HSE06 ΔSCF on r²SCAN+rVV10 geometries run on bare, unpassivated (-111) surface of the monoclinic polymorph of HfO2, surface Hf atom (bonded to 6 O, and to F of the adsorbate; 1.3 Å below the adsorbate-free surface's top heavy atom; one of 2 alike) beside reacted SiF4 (split into F3Si (on Hf and O) and F (on Hf)), surface concentration Γ = 0.76 nm⁻² (remark: its lab check passed, but had no case like this; its calibration, in a metal, may not carry over; other products may be lower; less sure for a transition metal in a compound) finished: core-level Hf 4f7/2 binding energy (from the vacuum level of the adsorbate-free surface, calibrated to one measured line) = 21.65 eV